(11-20)-oriented AuCuSnBi surface (P3m1, No. 156), film 6.5 angstroms in thickness by PBEsol → electron work function 4.49 eV
CsCl-type LaZn, Gd-for-La substitution (Gd_La), 1/16 substitution by r2SCAN → near-Fermi-level density of states (DOS, window half-width ≈ 0.4 eV) 0.877 states/eV per atom, spin polarisation near the Fermi level 0.07 %, net magnetic moment of the simulation cell (spin only) 7.216 μB, max. atomic spin moment ms 7.371 μB
LiF (I4/mmm, No. 139), Zn-for-Li substitution (Zn_Li), +0.5% (001) epitaxial strain, dopant fraction 1/16 by HSE06@PBE → calculated largest gap near EF 6.557 eV, calculated energy gap between occupied and unoccupied states 1.201 eV, net magnetic moment of the simulation cell (spin only) 1 μB, max. atomic spin moment ms 0.408 μB; vs lab value: undoped LiF (Fm-3m): band gap 13.6 eV (direct, at zone centre)
(100)-oriented TaNbAsP surface (Imm2, No. 44), film 10.1 angstroms in thickness by PBE → near-Fermi-level density of states (DOS, window half-width ≈ 0.2 eV) 0.488 states/eV per atom
ScSbSeTe2 (R3m) by r2SCAN+D3(BJ) → lattice parameter a 4.115 Å, cell length c 29.89 Å, ρ_calc 5.694 g cm⁻³, average nearest-neighbor distance 2.848 Å, average interlayer spacing 9.963 Å
HfTaNb4N6 (Pm), neutral N vacancy (next to 1 Hf, 3 Nb and 2 Ta), 24-atom cell by PBEsol → near-Fermi-level density of states (DOS, window half-width ≈ 0.4 eV) 0.319 states/eV per atom
(110)-oriented HfZrCN surface (P4/mmm, No. 123), film 9.2 angstroms in thickness by PBEsol → electron work function 3.12 eV
FeB-type TiSi (Pnma), (001) surface, 4.9 Å film by PBE → near-Fermi-level density of states (DOS, window half-width ≈ 0.2 eV) 1.238 states/eV per atom
(0001)-oriented C40 HfSn2 surface, film 10.1 angstroms in thickness by PBE (remark: doubtful: it includes the strain energy of another functional's geometry) → surface energy σ 1.14 J/m^2
Li4AlGa3O8 (P1, No. 1) by HSE06@PBE → calculated band gap 5.45 eV
(100)-oriented D023 TiAl3 surface (I4/mmm, No. 139), film 3.9 angstroms in thickness by PBE → electron work function 4.18 eV
(010)-oriented monoclinic LiYO2 surface, film 12.2 angstroms in thickness by SevenNet-0 (machine-learned potential) → surface energy σ 1.25 J/m^2
GaBAs2 (P-4m2, No. 115) by LDA (remark: doubtful: the gap is so narrow that the bands may be inverted) → hole effective mass mh* harmonically averaged over directions 0.163 mₑ
RhPd, film with its surfaces parallel to the (110) planes, parent-cubic {100} orientation, thickness of about 8 Å, with replacement of the outermost palladium by platinum by WC → near-Fermi-level density of states (DOS, window half-width ≈ 0.2 eV) 1.958 states/eV per atom
Sc4AlN5 (Immm, No. 71) by r2SCAN → lattice parameter a 3.114 Å, cell length b 4.459 Å, cell length c 15.57 Å, ρ_calc 4.253 g cm⁻³, average nearest-neighbor distance 2.176 Å, separation of the closest pair of atoms 2.117 Å
InGaSe2 (P4/mmm, No. 123), neutral In vacancy (V_In), supercell of 32 atoms by PBEsol → near-Fermi-level density of states (DOS, window half-width ≈ 0.4 eV) 0.364 states/eV per atom
(010)-oriented TiPtSi surface (Pnma, No. 62), film 5.7 angstroms in thickness by PBEsol → electron work function 4.67 eV
MoSe2, vanadium-for-Mo substitution in a sheet, with 25% vanadium by PBEsol → electron work function 5.41 eV
LaIrSi3 (I4mm, No. 107) by r2SCAN → near-Fermi-level density of states (DOS, window half-width ≈ 0.4 eV) 0.291 states/eV per atom
(110)-oriented MnCoPdNi surface (Pmm2, No. 25), film 4.2 angstroms in thickness by PBEsol → electron work function 4.88 eV
(100)-oriented D022 TaAl3 surface (I4/mmm, No. 139), film 11.5 angstroms in thickness by r2SCAN → near-Fermi-level density of states (DOS, window half-width ≈ 0.2 eV) 0.374 states/eV per atom
Y2Ni2BiSb (R3m, No. 160) by MACE-MPA-0 (machine-learned potential) → mean atomic volume 22.3 A^3/atom
W2Ga5, film with its surfaces parallel to the (100) planes, ~14 Å thick by PBEsol → near-Fermi-level density of states (DOS, window half-width ≈ 0.2 eV) 0.540 states/eV per atom
In2PAs (P3m1, No. 156), Ge-for-In substitution (Ge_In) (next to 3 As and 1 P), 1/18 substitution by PET-MAD-S 1.6+D3(BJ) (machine-learned potential) → energy of substitution 0.69 eV
HfZrSe2Te2 (Pm, No. 6), 2D sheet, number of layers: 2 by PBE+D3(BJ) → average nearest-neighbor distance 2.736 Å, vertical distance between the top and bottom atoms 9.784 Å, average interlayer spacing 6.382 Å
Ga3AlAs4 (P-4m2, No. 115), Fe-for-Ga substitution (Fe_Ga) (site 2 of 2), +1% (001) epitaxial strain, dopant fraction 1/12 by r2SCAN+rVV10 → net magnetic moment of the simulation cell (spin only) 5 μB, max. atomic spin moment ms 3.425 μB
(100)-oriented alpha-cristobalite SiO2 surface (P41212, No. 92), film 10.1 angstroms in thickness by PBEsol → average nearest-neighbor distance 1.581 Å, film thickness measured between the outermost atomic centers 9.205 Å, separation of the closest pair of atoms 1.527 Å
SbVS4 (P-6m2), Ti substituting for V, 1 in 4 by LDA → near-Fermi-level density of states (DOS, window half-width ≈ 0.4 eV) 0.584 states/eV per atom, spin polarisation near the Fermi level -4.02 %, net magnetic moment of the simulation cell (spin only) 2.309 μB, max. atomic spin moment ms 0.664 μB
In2GaAlAs2P2 (P1, No. 1), neutral P vacancy (V_P) (next to 1 Al, 2 Ga and 1 In), supercell of 32 atoms by PBEsol → average displacement of first-nearest-neighbor atoms away from the defect site -0.092 Å, maximum change in position of a host atom 0.828 Å
YCuCoP2 (I-4m2), (100) surface, 7.7 Å film by LDA → calculated band gap 0.00 eV
InGaSeTe (P-6m2, No. 187), neutral Ga antisite on the In site (Ga_In), 32-atom supercell, elemental reference states by PBE+D3(BJ) → defect formation enthalpy ΔHf -0.18 eV
(001)-oriented CoFe surface (Imma, No. 74), film 7.9 angstroms in thickness by SevenNet-l3i5 (machine-learned potential) → surface energy σ 2.63 J/m^2